{"compound": "Mo_i in Si-rich a-SiN:H with 13 at.% H", "system": "charge +1, mean over cells' lowest sites", "method": "r2SCAN meta-GGA", "remark": "the glass is a bond-switching model", "net spin moment [μB]": 2}
{"compound": "amorphous InGaZnO₄ generated with a cooling rate of 270 K/ps", "system": "O atom (neighbours Ga at 1.85 Å (which has 5 O), In at 2.09 Å (6 O), In at 2.11 Å (5 O); 2.78 Å from the defect) at an O vacancy holding two H (charge 0; as two H on metals; the missing O was bonded to 2 In and 2 Zn; nearest metals Zn at 1.8 Å, Zn at 2.0 Å, In at 2.2 Å, Ga at 3.4 Å and Ga at 3.5 Å)", "method": "r2SCAN ΔSCF", "remark": "not checked against measurements; a learned potential made the glass; includes a lasting rearrangement of the glass", "core-level O 1s binding-energy shift (relative to its element's mean in the defect-free film) [eV]": -0.76}
{"compound": "NiSi(010) (clean surface, Pnma indexing, b = shortest axis)", "system": "C atom (in C5H5; bonded to H and 2 C, and to Ni of the surface; one of 4 alike) of reacted MgCp2 (split into C5H5Mg (on Ni) and C5H5 (on Ni and Si)), coverage 0.89 per nm²", "method": "RPBE ΔSCF on r2SCAN+rVV10 geometries", "remark": "its lab check passed, but had no case like this; the thin slab distorts; the surface is metastable, as it has a lower form; other products may be lower", "core-level C 1s binding energy (from the Fermi level, calibrated to one measured line) [eV]": 284.39}
{"compound": "reaction Ru(acac)2(CO)2* → Ru(acac)2(CO)* + CO* on Al-terminated RuAl(100) precovered with 1.9 acac per nm²", "system": "1.61 nm² cell, acac: acetylacetonate", "method": "rev-vdW-DF2", "remark": "this method missed its lab check on clean surfaces' barriers; the barrier may be too high, as the path starts above the reactants' lowest state; the saddle has no imaginary mode on a rigid slab", "activation barrier from the adsorbed reactant [eV]": 1.45}
{"compound": "gas-phase dissociative ionization e⁻ + ZnEt(OMe) → Zn(OMe)⁺ + C2H5 + 2 e⁻", "method": "ωB97M-V//ωB97X-D3(BJ)", "remark": "not checked against measurements", "thermochemical threshold energy at 0 K [eV]": 11.37}
{"compound": "the reaction Ir(EtCp)(chd)(g) + 3/2 HCHO(g) → Ir(s) + C6H6(g) + 7/2 C2H4(g) + 3/2 CO(g)", "system": "chd: 1,3-cyclohexadiene", "method": "rev-vdW-DF2", "remark": "this method missed its lab check, putting depositions too far uphill", "electronic reaction energy [eV]": 1.03, "reaction free energy with each gas at 1 bar (200 °C) [eV]": -1.97, "reaction free energy with each gas at 1 bar (300 °C) [eV]": -2.54, "reaction free energy with each gas at 1 bar (400 °C) [eV]": -3.11}
{"compound": "NH3 adsorbed on fluorinated β-Ga2O3(010), with 2.9 terminal F and 8.7 bridging F per nm²", "system": "coverage 0.73 per nm², intact", "method": "rev-vdW-DF2//r2SCAN+rVV10", "remark": "not checked against measurements; the surface is metastable, as it has a lower form; a bond of the surface opens", "adsorption energy (negative if bound) [eV]": -1.99}
{"compound": "β-Si3N4(0001) with 6.0 NH2 and 6.0 NH per nm²", "system": "band of the torsion of CH3 bonded to N (mixed with the rock of CH3 bonded to N; the higher in wavenumber of 2 such; 2 modes per cell) at the reacting site after the step N-H* + HfCp(NMe2)3 → N-Hf(C5H5)(NMe2)2* + HNMe2, 1.5 nm² cell", "method": "r2SCAN+rVV10", "remark": "such values missed their lab check in r2SCAN+rVV10; the product may have lower forms; less sure, as it couples to atoms that were held", "harmonic wavenumber (intensity-weighted mean) [cm-1]": 362, "harmonic wavenumber with D in place of H [cm-1]": 304}
{"compound": "wz-AlN with a cation-site Gd concentration of 33.3%", "system": "(0001) film at +1% biaxial strain, one quasi-random Al32Gd16N48 cell", "method": "r2SCAN meta-GGA", "remark": "the same calculation in r2SCAN+rVV10 missed its lab check", "electromechanical coupling kt² [%]": 11.4}
{"compound": "non-crystalline In–Ga–Zn oxide with [In]:[Ga]:[Zn] = 2:1:1", "system": "O atom (bonded to 2 In and 1 Ga; 3.46 Å from the defect) at an O vacancy (charge 0; the missing O was bonded to 2 In and 1 Ga; nearest metals Ga at 1.6 Å, In at 1.7 Å, In at 2.2 Å, Zn at 3.8 Å and In at 3.9 Å)", "method": "LAK on r2SCAN geometries", "remark": "such values missed their lab check; a learned potential made the glass", "quadrupole coupling C_Q of ¹⁷O [MHz]": 4.36}
{"compound": "vacuum-separated HfO₂ (001) slab containing 12 cation planes and constructed from the non-centrosymmetric orthorhombic structure (space group Pca2_1)", "system": "polar axis c, 1×2 cell, with 1 × (O²⁻ added on the positive face and O²⁻ taken off on the negative face) per 52 Å² cell", "method": "r2SCAN+rVV10", "remark": "not checked against measurements; rough, as the bare film leaves this phase", "energy change from the bare film (per pair of charges put on the faces, negative if favorable) [eV]": 1.393}
{"compound": "the reaction SiHF3* → SiHF2* + F* on Si-terminated PtSi(011) (axes b < a < c)", "method": "rev-vdW-DF2", "Si-F distance in the transition state (breaking bond) [Å]": 1.80, "magnitude of the transition state's imaginary frequency (rigid slab) [cm-1]": 149, "net Bader charge on the adsorbate in the transition state [e]": -0.30, "zero-point correction to the forward barrier [eV]": -0.05}